DFT results

RbAgS (space group Cmcm) was studied in r²SCAN+rVV10, where its V/N equals 28.5 Å3/atom.
trigonal Tm2PtO2S2Cl2 (space group P-3m1, trigonal) was studied in vdW-DF-cx, where its heat of formation equals -2.33 eV per atom.
Within DFT (r2SCAN), monoclinic CsAg3Re4O16 (space group C2, monoclinic) is found to have a D_calc of 6.26 g/cm³, an energy relative to competing phases of 30 meV per atom and a cohesive energy Ec of 5.08 eV per atom.
CuSCN (space group P63mc) was studied in r²SCAN+rVV10, where its D_calc equals 3.04 g/cm³, its energy relative to competing phases equals 302 meV per atom and its cohesive energy Ec equals 4.78 eV per atom. In the lab, CuSCN (phase not stated) shows a density of 2.85 g/cm³ (288 to 298 K).
Zr3Nb2Ge3B (space group P63/mcm) was studied in a learned potential, quasi-harmonic to first order, on a structure that the potential relaxed and DFT didn't, where its average linear thermal expansion coefficient at 300 K (machine-learning potential) equals 6.9 10⁻⁶/K, its mean αL (ML potential, 300–1000 K) equals 7.4 10⁻⁶/K, its thermodynamic Grüneisen parameter at 300 K computed with a machine-learned interatomic potential equals 1.53, its (∂P/∂T)_V at 300 K from a machine-learned interatomic potential equals 3.42 MPa/K, its lattice thermal expansion coefficient (1/a)(da/dT) at 300 K with an ML potential equals 6.5 10⁻⁶/K and its MLIP-predicted axial thermal expansion coefficient αb at 300 K equals 6.5 10⁻⁶/K.
Within DFT (r2SCAN), monoclinic LiZn2GaO4 (space group Pc, monoclinic) is found to have a net magnetic moment μ of 0.00 μB per atom.
orthorhombic ordered Ga0.2Al0.8 (space group Cmcm, orthorhombic) was studied in DFT (PBEsol), where its D_calc equals 3.58 g/cm³ and its DOS at the Fermi level equals 0.39 per eV per atom.
orthorhombic Ca(ClO2)2 (space group Ccce, orthorhombic) was studied in r²SCAN+rVV10 (remark: without LO-TO splitting), where its highest phonon wavenumber at q = 0 (without LO–TO splitting) equals 854 cm⁻¹.
Heusler ScCu2Ga (space group Fm-3m) was studied in phonons alone in r²SCAN, at 300 K, where its r2SCAN electron mean free path at 300 K equals 8.1 nm.
Within DFT (r2SCAN), rhombohedral BaMg(CO3)2 (space group R-3, rhombohedral) is found to have a D_calc of 3.84 g/cm³ and a cohesive energy Ec of 5.93 eV per atom. As measured, BaMg(CO3)2 (norsethite) has a density of 3.838 g/cm³ (298 K, X-ray cell volume).
Within r²SCAN+rVV10, orthorhombic KTlC4 (space group Cmmm, orthorhombic) is found to have a photon-energy span of the hyperbolic band of 1.95 eV, a CIE 1976 a,b chroma of 27, a L* colour parameter of 71, a CIELAB red–green component of 8, a b* component in CIE L*a*b* color space of 26 and a smallest principal plasma frequency ħω_p of 0.49 eV.
Within DFT (r2SCAN), Ir2CoGa (space group Fm-3m) is found to have a heat of formation of -0.19 eV per atom.